Calculated properties

r²SCAN with a full core hole predicts that an O atom (neighbours Ga at 1.91 Å (which has 4 O), Zn at 2.08 Å (5 O), In at 2.16 Å (6 O), In at 2.16 Å (5 O)) in amorphous InGaZnO4 of low density (5.24 g/cm³) (defect-free, quenched sample 6, 1 eV broadening, energy scale calibrated to ZnO's measured peak) (remark: not checked against measurements; a learned potential made the glass) has a X-ray absorption cross-section σ at O K-edge peak 1 of 4 of 0.87 Mb, an O K-edge absorption cross section at the 2nd of 4 peaks of 0.83 Mb, a peak absorption cross section σ_peak at the oxygen K edge (3rd peak out of 4) of 0.84 Mb and an O K-edge absorption cross section at the 4th of 4 peaks of 0.35 Mb.
r²SCAN with half a core hole gives an O atom (neighbours Ga at 1.99 Å (which has 4 O), In at 2.16 Å (5 O), In at 2.20 Å (5 O), In at 2.28 Å (4 O); 3.99 Å from the defect) at an O vacancy (charge 0; the missing O was bonded to 3 In; nearest metals In at 1.7 Å, In at 2.0 Å, In at 2.2 Å, In at 3.2 Å and In at 3.3 Å) in amorphous In-Ga oxide (In:Ga = 2:1) (1 eV broadening, energy scale calibrated to ZnO's measured peak) (remark: not checked against measurements; a learned potential made the glass) a X-ray absorption cross-section σ at O K-edge peak 1 of 2 of 1.08 Mb and an O K-edge absorption cross section at the 2nd of 2 peaks of 0.65 Mb.
r²SCAN with half a core hole predicts that an O atom (neighbours In at 2.13 Å (which has 5 O), In at 2.16 Å (6 O), In at 2.18 Å (6 O)) in amorphous indium-zinc oxide (2:1 In:Zn) (pristine, quenched model 3, 1 eV broadening, energies calibrated against the measured ZnO peak) (remark: not checked against measurements; a learned potential made the glass) has a X-ray absorption cross-section σ at O K-edge peak 1 of 3 of 1.07 Mb, an O K-edge absorption cross section at the 2nd of 3 peaks of 0.91 Mb and a peak absorption cross section σ_peak at the oxygen K edge (3rd peak out of 3) of 0.99 Mb.
r²SCAN with half a core hole predicts that an O atom (neighbours Ga at 1.81 Å (which has 4 O), Ga at 1.92 Å (6 O), Ga at 1.94 Å (5 O)) in amorphous InGaZnO_x (In/Ga/Zn molar ratio 1/4/1) (pristine, quenched model 4, 1 eV broadening, energies calibrated against the measured ZnO peak) (remark: not checked against measurements; a learned potential made the glass) has a X-ray absorption cross-section σ at O K-edge peak 1 of 3 of 1.49 Mb, an O K-edge absorption cross section at the 2nd of 3 peaks of 0.88 Mb and a peak absorption cross section σ_peak at the oxygen K edge (3rd peak out of 3) of 0.85 Mb.
r²SCAN with a full core hole gives an O atom (neighbours Ga at 1.81 Å (which has 4 O), Ga at 1.83 Å (4 O), Zn at 1.99 Å (4 O)) in amorphous Ga-Zn oxide (Ga:Zn = 1:2) (defect-free, quenched sample 1, 1 eV broadening, energy scale calibrated to ZnO's measured peak) (remark: not checked against measurements; a learned potential made the glass) a X-ray absorption cross-section σ at O K-edge peak 1 of 4 of 1.21 Mb, an O K-edge absorption cross section at the 2nd of 4 peaks of 0.96 Mb, a peak absorption cross section σ_peak at the oxygen K edge (3rd peak out of 4) of 0.34 Mb and an O K-edge absorption cross section at the 4th of 4 peaks of 0.38 Mb.
r²SCAN with half a core hole gives an O atom (neighbours Ga at 1.81 Å (which has 4 O), Ga at 1.86 Å (4 O), In at 2.12 Å (6 O); 2.06 Å from the defect) at an O vacancy (charge +2; the missing O was bonded to 1 In and 2 Ga; nearest metals Ga at 2.3 Å, Ga at 2.4 Å, In at 2.6 Å, Zn at 2.8 Å and Ga at 3.1 Å) in amorphous In-Ga-Zn oxide (In:Ga:Zn = 2:3:1) (1 eV broadening, energy scale calibrated to ZnO's measured peak) (remark: not checked against measurements; a learned potential made the glass; includes a lasting rearrangement of the glass) a X-ray absorption cross-section σ at O K-edge peak 1 of 3 of 1.31 Mb, an O K-edge absorption cross section at the 2nd of 3 peaks of 0.77 Mb and a peak absorption cross section σ_peak at the oxygen K edge (3rd peak out of 3) of 0.50 Mb.
r²SCAN with a full core hole gives an O atom (neighbours Ga at 1.85 Å (which has 4 O), Ga at 1.87 Å (5 O), Ga at 1.93 Å (5 O)) in amorphous indium-gallium oxide (1:5 In:Ga) (pristine, quenched model 3, 1 eV broadening, energies calibrated against the measured ZnO peak) (remark: not checked against measurements; a learned potential made the glass) a X-ray absorption cross-section σ at O K-edge peak 1 of 2 of 0.95 Mb and an O K-edge absorption cross section at the 2nd of 2 peaks of 1.16 Mb.
r²SCAN with half a core hole gives an O atom (of a hydroxyl; neighbours Zn at 1.99 Å (which has 4 O), Zn at 2.03 Å (4 O), Zn at 2.12 Å (6 O); H at 0.986 Å; 0.99 Å from the defect) at interstitial H (charge +1; as a hydroxyl; nearest metals Zn at 2.3 Å, Zn at 2.4 Å, In at 2.5 Å, Zn at 2.5 Å and Zn at 2.6 Å) in amorphous indium-zinc oxide (1:2 In:Zn) (broadening = 1 eV, energy calibrated to expt. ZnO peak) (remark: not checked against measurements; a learned potential made the glass) a σ_abs at the only O K-edge peak of 1.65 Mb.
LAK with a full core hole on r²SCAN geometries predicts that an O atom (of a hydroxyl; neighbours Ga at 1.87 Å (which has 4 O), In at 2.17 Å (6 O); H at 1.016 Å; 1.02 Å from the defect) at interstitial H (charge +1; as a hydroxyl; nearest metals Ga at 2.3 Å, In at 2.5 Å, Ga at 2.7 Å, Ga at 2.8 Å and In at 3.1 Å) in amorphous indium-gallium oxide (1:2 In:Ga) (broadening = 1 eV, energy calibrated to expt. ZnO peak) (remark: not checked against measurements; a learned potential made the glass) has a X-ray absorption cross-section σ at O K-edge peak 1 of 2 of 0.74 Mb and an O K-edge absorption cross section at the 2nd of 2 peaks of 1.49 Mb.
r²SCAN with a full core hole gives an O atom (neighbours Ga at 1.89 Å (which has 4 O), Zn at 1.93 Å (4 O), In at 2.07 Å (6 O)) in amorphous InGaZnO_x (In/Ga/Zn molar ratio 1/3/6) (pristine, quenched model 5, 1 eV broadening, energies calibrated against the measured ZnO peak) (remark: not checked against measurements; a learned potential made the glass) a X-ray absorption cross-section σ at O K-edge peak 1 of 4 of 0.93 Mb, an O K-edge absorption cross section at the 2nd of 4 peaks of 0.96 Mb, a peak absorption cross section σ_peak at the oxygen K edge (3rd peak out of 4) of 0.73 Mb and an O K-edge absorption cross section at the 4th of 4 peaks of 0.56 Mb.